Task: estimate the ωB97M-V/SMD//B3LYP-D4 result for the third transition state in the aqueous cleavage of the Si-N bond of Si(OH)3-NHSiH3 (a cluster model of silicon nitride) by HF2⁻ with NH4⁺ (3 further explicit waters, etchant at 1 mol/L, its parts already together, associative path; at this point: Si-N breaks).
Answer: Wiberg index of the scissile Si–N bond to the leaving group 0.07, IAO charge on the central Si atom 1.97 e and IAO-derived partial atomic charge on the N being displaced -1.01 e

Q: What does r2SCAN+rVV10 give for a neutral Si atom on Ga's site in clean GaAs(111)B-2×2 (1.66 nm² cell) (remark: this method missed its lab check)?
A: The segregation energy from layer 6 to layer 4, negative if favorable is -0.01 eV.

Q: What does rev-vdW-DF2 give for Al(CH2CHCH2)(C2H5)2 adsorbed on Al/Ni-terminated NiAl(110)?
A: The ΔZPE_ads is -0.02 eV, the net Bader charge of the adsorbate is -0.30 e, the work-function difference between the surface with and without the adsorbate, one adsorbate per 0.94 nm² is -0.54 eV and the upper end of the adsorbate's harmonic vibrational spectrum is 3063 cm⁻¹.

Task: estimate the RPBE on PBEsol geometries result for Co on W's site at the 1/2⟨111⟩ edge dislocation in W (space group Im-3m) (Burgers vector 1/2⟨111⟩, line along ⟨112⟩, glide plane (110), one defect per 7.7 Å of line) (remark: the same calculation in r2SCAN missed its lab check).
Answer: defect–dislocation binding energy, positive for attraction 1.56 eV

Task: estimate the PBE0-D3(BJ)//ωB97X-D3(BJ) result for the fragmentation of gaseous Lu(OH)2 into Lu(OH) and OH⁻ upon electron capture (remark: not checked against measurements).
Answer: minimum energy thermochemically required for the reaction at 0 K 2.92 eV

Q: What does HSE06-D3(BJ)//r2SCAN+rVV10 give for the reaction Hf(HCOO)3* + Cl* + HCOOH(g) → Hf(HCOO)4* + HCl(g) at a top Hf atom (originally bonded to 4 O and 3 Cl) on chlorinated monoclinic HfO2(-111), with 9.2 Cl per nm² (1.31 nm² cell) (remark: not checked against measurements; includes the strain of a crowded layer; may include a rearrangement of the surface)?
A: The ΔE of ligand uptake is -0.71 eV.

Q: What does r2SCAN+rVV10 give for WCl5 adsorbed on bare Ru(0001) (coverage 0.99 per nm², intact) (remark: this method missed its lab check; at best metastable, as a reacted form is lower in r2SCAN+rVV10)?
A: The ΔE_ads (negative means binding) is -5.34 eV.

Task: estimate the r2SCAN on r2SCAN+rVV10 geometries result for a free-standing rutile (P42/mnm) SnO2(100) slab with 4 cation layers (bare) (remark: not checked against measurements).
Answer: surface energy per unit area (mean of both faces) 1.45 J m⁻², energy difference ΔE relative to the bulk tetragonal rutile (P42/mnm) phase 689.4 meV per cation and unsigned vacuum potential jump ΔV_vac between opposite faces 0.01 eV